Simulation summary

HSE06 + a hydrogenic model with r²SCAN's band mass run on rhombohedral Bi2Te3 (R-3m), Be on Bi's site (remark: spin-orbit coupling matters here, and is left out; this method missed its lab check) finished: (0/-) CTL above the VBM = 0.00 eV, (0/-) CTL below the CBM = 0.86 eV
HISS run on hexagonal La₂O₃, iron dopant on a lanthanum site (Fe_La), overall spin moment 4 μB when the defect charge is -1, 3 μB when it is -2 (remark: it has rearranged away from the named sites; this method missed its lab check) finished: (-/2-) CTL above the VBM = 5.15 eV, (-/2-) CTL below the CBM = 0.75 eV
r2SCAN run on c-Si, tin–tellurium complex (Sn_Si–Te_Si), overall spin moment 1 μB when the defect charge is +1, 0 μB when it is 0 (remark: depends on the cell's size; this method missed its lab check) finished: (+/0) CTL above the VBM = 0.69 eV, (+/0) CTL below the CBM = 0.09 eV
HSE06 run on ferroelectric LiNbO3 (R3c), Bi on Nb's site (remark: spin-orbit coupling matters here, and is left out; the host's gap is unsure) finished: (0/2-) CTL above the VBM = 2.87 eV, (0/2-) CTL below the CBM = 2.26 eV
r²SCAN+rVV10 on r²SCAN geometries run on single interstitial Sn atom in a-Zr₂Al₂O₇, cell average, taking the minimum-energy configuration from each cell (remark: not checked against measurements; a learned potential made the glass) finished: (4+/2+) CTL above the VBM = 1.91 eV
r2SCAN run on monoclinic ZrO2 (P21/c), C on O's site next to Ti on Zr's site, in its lowest form at each charge (remark: its two charges lie on unlike sites or axes; not checked against measurements) finished: (2+/2-) CTL above the VBM = 2.42 eV, pressure coefficient of the (+2/-2) transition level relative to the valence band maximum = 13 meV/GPa, pressure coefficient of the (+2/-2) transition level relative to the conduction band, as depth below the CBM = -12 meV/GPa
HSE06 run on B-Ta₂O₅, arsenic dopant on an oxygen site (As_O), site 8f (2 × Ta, mean bond length 1.92 Å) (remark: an unsure finite-size correction; the host's gap is unsure; not checked against measurements) finished: (7+/5+) CTL above the VBM = 1.94 eV, (7+/5+) CTL below the CBM = 2.81 eV
r2SCAN run on monoclinic HfO2 (P21/c), La on Hf's site next to Zr on Hf's site, net spin 1 μB at charge 0 and 0 μB at charge -1 (remark: this method missed its lab check) finished: (0/-) CTL above the VBM = 0.16 eV, (0/-) CTL below the CBM = 4.43 eV
r2SCAN run on beta-Ga2O3 (C2/m), Fe on Ga's site next to Zn on Ga's site, in its lowest form at each charge (remark: not checked against measurements) finished: (0/-) CTL above the VBM = 1.12 eV, pressure coefficient of the (0/-1) transition level relative to the valence band maximum = 21 meV/GPa, pressure coefficient of the (0/-1) transition level relative to the conduction band, as depth below the CBM = 24 meV/GPa
HSE06 run on HfZrO4 (Pc), N on O's site, on the O site with 2 Hf + 1 Zr neighbours at a mean 2.11 Å, net spin 0 μB at charge +1 and 1 μB at charge 0 (remark: one charge is never the lowest (negative U)) finished: (+/0) CTL above the VBM = 1.89 eV, (+/0) CTL below the CBM = 3.73 eV
HSE06 run on hexagonal InN, silver dopant on an indium site (Ag_In) (remark: an unsure finite-size correction; less sure for a partly filled d or f shell; this method missed its lab check) finished: (2+/0) CTL above the VBM = 0.61 eV, (2+/0) CTL below the CBM = 0.07 eV
r2SCAN run on 4H-SiC (P63mc), Mg on Si's site next to P on C's site, on the quasi-cubic site of C and the quasi-cubic site of Si, net spin 2 μB at charge +1 and 1 μB at charge 0 (remark: the spin is unsure; this method missed its lab check) finished: (+/0) CTL above the VBM = 0.15 eV, (+/0) CTL below the CBM = 2.46 eV
DD-RSH-CAM run on ordered In₀.₇₅Al₀.₂₅As (No. 215), palladium interstitial (Pdᵢ), ordered phase of the alloy (remark: a lower state may be missing; spin-orbit coupling matters here, and is left out; less sure for a partly filled d or f shell; this method missed its lab check) finished: (+/0) CTL above the VBM = 0.17 eV, (+/0) CTL below the CBM = 0.99 eV
HSE06 run on zinc-blende GaAs (F-43m), N on As's site next to a vacancy of As, net spin 0 μB at charge +1 and 1 μB at charge 0 (remark: one charge is never the lowest (negative U)) finished: (+/0) CTL above the VBM = 0.81 eV, (+/0) CTL below the CBM = 0.54 eV
HSE06 run on orthorhombic YF₃, phosphorus interstitial (Pᵢ) (remark: a lower state may be missing; an unsure finite-size correction; the host's gap may be too narrow; this method missed its lab check) finished: (5+/3+) CTL above the VBM = 3.78 eV, (5+/3+) CTL below the CBM = 6.45 eV
dielectric-dependent range-separated hybrid r²SCAN run on In adsorbed on free-standing single-layer GaS (remark: such values missed their lab check) finished: (+/0) CTL above the VBM = 3.11 eV, (+/0) CTL below the CBM = 1.18 eV, (+1/0) charge transition level relative to the vacuum level = -4.23 eV, (0/-) CTL above the VBM = 3.19 eV, (0/-) CTL below the CBM = 1.10 eV, (0/-1) charge transition level relative to the vacuum level = -4.14 eV
DD-r²SCAN run on rhombohedral LaAlO₃, fluorine–magnesium complex (F_O–Mg_Al), most stable geometry for each charge state (remark: not checked against measurements) finished: (+/0) CTL above the VBM = 0.62 eV
HSE06 run on ordered Mg₀.₁₂₅Zn₀.₈₇₅Se (No. 216), silicon interstitial (Siᵢ), ordered phase of the alloy (remark: a lower state may be missing; the guest may have taken a host atom's site; the host's gap may be too narrow; this method missed its lab check) finished: (4+/2+) CTL above the VBM = 0.76 eV, (4+/2+) CTL below the CBM = 1.73 eV
r²SCAN with HSE06 band edges run on cubic Y₂O₃, cobalt interstitial (Coᵢ) (remark: a lower state may be missing; less sure for a partly filled d or f shell; a charge may not be stable; the carriers may be the host's own; the host's gap may be too narrow) finished: (-/2-) CTL above the VBM = 5.55 eV, (-/2-) CTL below the CBM = 0.10 eV
HSE06 run on N_O in amorphous Ga-Zn oxide (Ga:Zn = 1:2), 3-fold O site, pre-defect distances 1.86/1.88 Å to Ga and 1.96 Å to Zn (remark: a learned potential made the glass; not checked against measurements, and a related check on crystals missed; one site in one model) finished: (+/-) CTL above the VBM = 1.36 eV
r²SCAN with HSE06 band edges run on ordered PbZr₀.₅Ti₀.₅O₃ (No. 160), platinum dopant on a titanium site (Pt_Ti) (remark: spin-orbit coupling matters here, and is left out; less sure for a partly filled d or f shell; may be too deep; the host's gap is unsure) finished: (0/2-) CTL above the VBM = 2.74 eV, (0/2-) CTL below the CBM = 1.14 eV
HSE06 run on HfSiO₄ (No. 141), arsenic interstitial (Asᵢ) (remark: a lower state may be missing; the host's gap may be too narrow; this method missed its lab check) finished: (3+/+) CTL above the VBM = 3.68 eV, (3+/+) CTL below the CBM = 3.56 eV, (+/-) CTL above the VBM = 4.15 eV, (+/-) CTL below the CBM = 3.10 eV, (-/3-) CTL above the VBM = 5.11 eV, (-/3-) CTL below the CBM = 2.14 eV
r²SCAN+rVV10 with HSE06 band edges run on ordered AlSb₀.₇₅As₀.₂₅ (No. 215), carbon dopant on an aluminum site (C_Al), ordered phase of the alloy (remark: spin-orbit coupling matters here, and is left out; this method missed its lab check) finished: (+/0) CTL above the VBM = 0.75 eV, (+/0) CTL below the CBM = 0.67 eV, (0/-) CTL above the VBM = 1.10 eV, (0/-) CTL below the CBM = 0.33 eV
HSE06 run on Cu₂O (No. 224), nitrogen dopant on an oxygen site (N_O), overall spin moment 2 μB when the defect charge is +1, 1 μB when it is 0 finished: (+/0) CTL above the VBM = 0.01 eV, (+/0) CTL below the CBM = 2.02 eV
HSE06 run on ordered Ga₀.₈₇₅Al₀.₁₂₅As (No. 216), oxygen dopant on an arsenic site (O_As), ordered-alloy host, Wyckoff position 16e, coordinated by 1 Al and 3 Ga (mean bond length 2.45 Å) (remark: spin-orbit coupling matters here, and is left out; this method missed its lab check) finished: (+/-) CTL above the VBM = 0.96 eV, (+/-) CTL below the CBM = 0.52 eV
G0W0@r²SCAN + r²SCAN relaxation energies run on luzonite Ga3AlAs4 (P-43m), Ta on Al's site, an ordered alloy (remark: spin-orbit coupling matters here, and is left out; less sure for a partly filled d or f shell; not converged with the cell's size; not checked against measurements) finished: (2+/+) CTL above the VBM = 0.47 eV
G0W0@r²SCAN + r²SCAN relaxation energies run on ordered ZnSe₀.₂₅S₀.₇₅ (No. 215), magnesium interstitial (Mgᵢ), ordered phase of the alloy (remark: a lower state may be missing; the guest may have taken a host atom's site; the host's gap may be too narrow; not converged with the cell's size; not checked against measurements) finished: (2+/0) CTL above the VBM = 2.69 eV
r2SCAN run on O interstitial in amorphous In-Ga-Zn-O (In:Ga:Zn = 4:1:1), site hosting a peroxo group at defect charge 0, one O bound to two In (2.15, 2.37 Å) and the other to three In (2.15, 2.28, 2.38 Å) (remark: a learned potential made the glass; not checked against measurements, and a related check on crystals missed; one site in one model; includes a lasting rearrangement of the glass) finished: (0/2-) CTL above the VBM = 0.51 eV
DD-r²SCAN run on tetragonal SrTiO₃ (No. 140), ruthenium dopant on a titanium site (Ru_Ti), overall spin moment 2 μB when the defect charge is +2, 3 μB when it is +1 (remark: depends on the cell's size; the host itself traps this carrier about as well; may include a distortion of the host itself) finished: (2+/+) CTL above the VBM = 0.50 eV, (2+/+) CTL below the CBM = 3.26 eV
HSE06 run on bixbyite Sc₂O₃, rhenium dopant on a scandium site (Re_Sc), substitutional site 8a, coordination number 6 with O ligands, mean bond length at the site 2.12 Å (remark: spin-orbit coupling matters here, and is left out; less sure for a partly filled d or f shell; the host's gap may be too narrow) finished: (+/0) CTL above the VBM = 4.42 eV, (+/0) CTL below the CBM = 1.30 eV
r²SCAN+rVV10 with HSE06 band edges + a hydrogenic model with r²SCAN's band mass run on Bi₃SbTe₆ (No. 166), sodium interstitial (Naᵢ), ordered phase of the alloy (remark: a lower state may be missing; spin-orbit coupling matters here, and is left out; this method missed its lab check) finished: (+/0) CTL above the VBM = 0.70 eV, (+/0) CTL below the CBM = 0.00 eV
r2SCAN run on rock-salt MgO, rhenium dopant on a magnesium site (Re_Mg), overall spin moment 1 μB when the defect charge is 0, 0 μB when it is -1 (remark: this method missed its lab check) finished: (0/-) CTL above the VBM = 4.75 eV, (0/-) CTL below the CBM = 0.94 eV